crystal	space group	case	measured	method	remark	result
HfFe4Al8	I4/mmm	-	-	r²SCAN	-	volume 14.0 Å^3/atom
(112)-oriented tetragonal Ga₂Pd₂Sr surface	P4/nmm	-	-	r²SCAN	-	surface energy 0.93 J/m^2
(101̄0)-oriented hexagonal HfN surface	P6₃/mmc	-	HfN (Fm-3m): work function = 3.7 eV	r²SCAN	-	electron work function 3.28 eV
tetragonal CuTa₂	I4/mcm	-	-	r²SCAN	-	volume 15.8 Å^3/atom
orthorhombic Sn₂Ca₅	Cccm	-	-	r²SCAN	-	formation energy per atom -0.61 eV/atom
SrCu2O4	I41/a	-	-	r2SCAN+rVV10	-	formation energy per atom -1.52 eV/atom
orthorhombic YLaO₃	Ibca	-	-	HSE06 (on a learned potential's structures, which DFT didn't relax again where its forces were small, with any size correction from that potential's own relaxations, and in HSE06's lattice)	here with no correction for the supercell's size	HSE06 diffusion barrier for interstitial copper along the most favourable path 1.359 eV
(111)-oriented tetragonal ZnCo₂Zr₂ surface	P4/mbm	-	-	r²SCAN	-	electron work function 3.87 eV
triclinic Zn₈HgMg₁₅Se₁₆S₈	P1	-	-	r2SCANh	-	net magnetic moment μ 0.00 μB/atom
Sc7Pt2S2	C2/m	elements: metals	-	r²SCAN	another defect is cheaper	formation energy E_f of the most favorable swap defect between two different elements 2.95 eV
trigonal Ge₃Te₂Se	P3̄m1	-	-	evGW0 from r2SCAN	-	minimum direct band gap (evGW0) 0.40 eV
monoclinic SnSbTe₃	P2₁/m	-	-	r2SCAN+rVV10	-	E_exf per unit area 21.1 meV Å⁻²; non-dispersion part of the exfoliation energy 6.26 meV Å⁻²
Be2Sn2As3P	C2	-	-	r²SCAN	-	net magnetic moment μ 0.00 μB/atom
hexagonal Ir₂MgBa₃O₉	P6₃/mmc	-	-	PBEsol	-	formation energy per atom -2.03 eV/atom
(131)-oriented orthorhombic GaTa₃N surface	Cmcm	-	-	r²SCAN	-	surface energy 2.15 J/m^2
rhombohedral SnAg₂Li₆	R3̄m	-	-	PBEsol	-	density 4.30 g/cc; decomposition energy (negative if stable) 29 meV atom⁻¹; N(EF) 0.40 per eV per atom